First-principles data

RPBE predicts that C(i) in Pd2Al3 (space group P-3m1) (remark: not checked against measurements) has a defect formation energy relative to the lowest-energy C site at the Pd-rich limit where a native defect becomes spontaneous of 0.00 eV, a defect formation energy relative to the lowest-energy C site at the Al-rich limit where a native defect becomes spontaneous of 0.84 eV and a formation energy above that of the most favorable C site, for chemical potentials at the middle of their allowed range of 0.40 eV.

HSE gives titanium adatom on free-standing single-layer 1T-PtSe2 (remark: the same atoms are lower as another defect; such sites, shapes and spins missed their lab check) a QB(Ti) at q = -1 of 1.67 e.

DFT-LDA predicts that wurtzite GaN with Gd on 16.7% of the cation sites ((0001) film at -3% biaxial strain, one quasi-random Ga40Gd8N48 cell, single domain) (remark: the same calculation in r2SCAN+rVV10 missed its lab check) has a d33,eff of a clamped film along the film normal of 1.67 pm/V.

r2SCAN+rVV10 gives the band of the O-C stretch of CH3 bonded to O (mixed with the skeletal bend at Si bonded to C and three O; 2 modes per cell) at the reacting site after the step O-H* + SiPh(OMe)3 → O-SiPh(OMe)2* + MeOH on alpha-cristobalite SiO2 (101) surface carrying 4.9 × 10¹⁴ single silanols/cm² (1.6 nm² surface cell) (remark: such values missed their lab check in r2SCAN+rVV10; the product may have lower forms) an ω_harm (lowest mode of the band) of 1079 1/cm, a maximum harmonic wavenumber among the band's modes of 1103 1/cm, a harmonic vibrational wavenumber for light polarised along the surface normal of 1103 1/cm and an ω_harm (E ∥ surface) of 1086 1/cm.